compound, symmetry, system, theory, result
tetragonal In2AlAs3, #119, at 600 K, r²SCAN+rVV10, frequency below which heat is carried (50%) 36 cm-1; frequency below which heat is carried (90%) 98 cm-1
RbAgTe, P63/mmc, at 300 K, r²SCAN+rVV10, lattice thermal conductivity 1.5 W/(m K); isotopically pure lattice thermal conductivity 1.5 W/(m K); lattice thermal conductivity in 100 nm grains 1.0 W/(m K); lattice thermal diffusivity 1.2 mm²/s; isochoric heat capacity 1.22 MJ/(m³ K); heat capacity weighted anharmonic linewidth percent of frequency 3.4
Fe3Pt5, Cmmm, -, PBEsol, resistivity at 300 K 36.0 μΩ cm
orthorhombic PdP2O6, #53, at 600 K, r2SCAN, cubic forces at classical thermal displacements percent of harmonic 18; four phonon percent of heat carrying phonons scattering 25; tunnelling percent of conductivity 7
monoclinic YMnTe3, #11, at 300 K, r²SCAN+rVV10, frequency below which heat is carried in 100 nm grains (50%) 45 cm-1; frequency below which heat is carried in 100 nm grains (90%) 98 cm-1
orthorhombic Sc2GeAs, #63, -, r2SCAN, resistivity at 300 K 35.0 μΩ cm
monoclinic BaMgB2O5, #14, -, r2SCAN, rms displacement along one axis at 0 K (Ba) 0.037 Å; rms displacement along one axis at 0 K (Mg) 0.051 Å; rms displacement along one axis at 0 K (B) 0.054 Å; rms displacement along one axis at 0 K (O) 0.060 Å
CuInTeS, Cc, -, r²SCAN+rVV10, energy above hull 23 meV/atom; cohesive energy 3.55 eV/atom; density 5.61 g/cm³; formation energy with spin-orbit coupling -0.456 eV/atom